- YScTeO6 (P-31c), at 600 K: DFT-r2SCAN lattice thermal conductivity within one 100 nm grain (a) 3.8 W/(m K), lattice thermal conductivity within one 100 nm grain (b) 3.8 W/(m K), lattice thermal conductivity within one 100 nm grain (c) 3.1 W/(m K)
- ZnBaGeSe$_4$ (Ama2), at a temperature of 300 K: r2SCAN+rVV10 lattice thermal conductivity within one 100 nm grain (a) 0.87 W/(m K), lattice thermal conductivity within one 100 nm grain (b) 1.2 W/(m K), lattice thermal conductivity within one 100 nm grain (c) 1.9 W/(m K)
- LaSrAsTe (R3m), at a temperature of 300 K: r2SCAN+rVV10 lattice thermal conductivity within one 100 nm grain (a) 4.9 W/(m K), lattice thermal conductivity within one 100 nm grain (b) 4.9 W/(m K), lattice thermal conductivity within one 100 nm grain (c) 4.3 W/(m K)
- CrPSe$_3$S (C2/m), at a temperature of 300 K: r2SCAN+rVV10 lattice thermal conductivity within one 100 nm grain (a) 4.1 W/(m K), lattice thermal conductivity within one 100 nm grain (b) 2.8 W/(m K), lattice thermal conductivity within one 100 nm grain (c) 0.61 W/(m K)
- Ga$_2$Mg$_2$CaN$_4$ (Cm), at a temperature of 300 K: DFT-r2SCAN lattice thermal conductivity within one 100 nm grain (a) 4.2 W/(m K), lattice thermal conductivity within one 100 nm grain (b) 9.8 W/(m K), lattice thermal conductivity within one 100 nm grain (c) 4.8 W/(m K)
- GaCuSr$_2$O$_3$S (P4/nmm), at a temperature of 300 K: DFT-r2SCAN lattice thermal conductivity within one 100 nm grain (a) 2.9 W/(m K), lattice thermal conductivity within one 100 nm grain (b) 2.9 W/(m K), lattice thermal conductivity within one 100 nm grain (c) 0.97 W/(m K)
- Sr2GaNbO6 (C2/m), at 300 K: DFT-r2SCAN lattice thermal conductivity within one 100 nm grain (a) 3.6 W/(m K), lattice thermal conductivity within one 100 nm grain (b) 3.9 W/(m K), lattice thermal conductivity within one 100 nm grain (c) 4.0 W/(m K)
- SrGa$_2$P$_4$O$_{14}$ (P$\bar{1}$), at a temperature of 300 K: DFT-r2SCAN lattice thermal conductivity within one 100 nm grain (a) 2.8 W/(m K), lattice thermal conductivity within one 100 nm grain (b) 2.9 W/(m K), lattice thermal conductivity within one 100 nm grain (c) 2.1 W/(m K)